crystal	space group	system	method	remark	result
Sc5IrIn4	P4/mmm, No. 123	(110)-oriented surface, 4.5 Å slab	DFT (PBEsol)	-	largest spin moment on one atom 0.000 μB
ZrNi4In	F-43m, No. 216	Sn-for-In substitution (SnIn), 12.5% Sn doping	r2SCAN meta-GGA	-	lattice constant a 6.862 Å; mean distance from the doped site to its 16 nearest neighbours 2.881 Å; change in volume per atom 0.032 %
MnAlSi	I4mm, No. 107	-	DFT (PBEsol)	without LO-TO splitting	highest zone-center phonon 501 cm-1
NbWRh2Ni4	Cmmm	-	r2SCAN meta-GGA	-	volume 12.7 Å³/atom
PdNi2Ge2Si	P4mm, No. 99	neutral vacancy on the Pd sublattice (VPd), supercell of 24 atoms	r2SCAN meta-GGA	-	mean outward shift of the defect site's first shell of neighbours -0.030 Å; largest shift of a host atom 0.159 Å
Ba3Hf2O7	I4/mmm, No. 139	-	r2SCAN meta-GGA	-	lattice constant a 4.160 Å; lattice constant c 21.78 Å; density 7.761 g/cm³; mean distance to the nearest neighbour 2.248 Å; mean distance from Hf to its 6 nearest neighbours 2.083 Å
ordered LiIn0.5Ga0.5S2	I-4, No. 82	-	HSEsol	-	computed band gap 3.71 eV
Ag3Al	C2/m	-	r2SCAN meta-GGA	-	shortest distance between two atoms 2.842 Å
TiS	P-6m2, No. 187	P-for-S substitution (PS), 1/27 substitution	HSE12	-	density of states within about 0.4 eV of the Fermi level 0.120 states/eV per atom
MnNi4Ge	C2/m	-	DFT (PBEsol)	-	density of states within about 0.2 eV of the Fermi level 0.851 states/eV per atom; spin polarisation near the Fermi level 12.95 %; shear modulus (Hill average) 74.78 GPa; Young's modulus (Hill average) 199.5 GPa; largest spin moment on one atom 2.759 μB; Poisson's ratio (Hill average) 0.334
Ga2TeSe	Pnma	sheet, 2 layers	r2SCAN+D3(BJ)	-	cleavage energy 0.24 J/m2
Sr2SnS3	C2/c, No. 15	(001)-oriented surface, 4.0 Å slab	HSEsol	-	electron affinity 2.64 eV
CsRbPtBi2	Cmcm, No. 63	-	DFT (PBEsol)	-	computed band gap 0.31 eV
PtAuMgAg	P2/m	-	DFT (PBEsol)	-	energy of mixing from PtAuAg2 and PtAuMg2 in the R-3m structure -71.97 meV/atom
Al3As2Sb	P63mc, No. 186	-	DFT (PBEsol)	-	electron effective mass 0.11 m_e
ε-TaN	P-62m, No. 189	H-for-N substitution (HN), 1/18 substitution	PET-MAD-S 1.6 (machine-learned potential)	-	substitution energy 2.86 eV
Ca2AgGaN	P21/m, No. 11	-	OFR2	doubtful: it includes the strain energy of another functional's geometry	formation energy -0.61 eV/atom
Fe2Sn13	P-1	(100) surface, 13.6 Å film	HSE06 hybrid DFT	-	density of states within about 0.2 eV of the Fermi level 0.316 states/eV per atom
CaAuBi2	I4/mmm, No. 139	-	r2SCAN meta-GGA	-	elastic constant C33 57.80 GPa; elastic constant C44 7.05 GPa; Poisson's ratio (Hill average) 0.389; longitudinal speed of sound in a polycrystal 2.542 km/s; transverse speed of sound in a polycrystal 1.082 km/s; elastic Debye temperature 121.5 K
Li2TlICl2	I-42m	-	HSE06 hybrid DFT	-	hole mass (harmonic mean over directions) 1.144 m_e; energy of mixing from Li2TlI3 and Li2TlCl3 in the P-4m2 structure -3.050 meV/atom
anatase TiO2	I41/amd	neutral O vacancy, 30-atom cell, O-rich	r2SCAN meta-GGA	-	formation energy 5.49 eV
Fe3O4	I41/amd, No. 141	Ir-for-Fe substitution (IrFe) (6-fold site), 1/12 substitution	mBEEF	-	density of states within about 0.4 eV of the Fermi level 0.471 states/eV per atom; spin polarisation near the Fermi level -98.20 %; net spin moment of the cell 51 μB; largest spin moment on one atom 4.018 μB
rock-salt PbSe	Fm-3m, No. 225	Mo-for-Pb substitution (MoPb), 1/16 substitution	rev-vdW-DF2	doubtful	substitution energy 2.68 eV
Ru2Ir2CuAl3	R-3m, No. 166	(11-20)-oriented surface, 10.5 Å slab	PET-OMAD-S (machine-learned potential)	-	surface energy 2.25 J/m2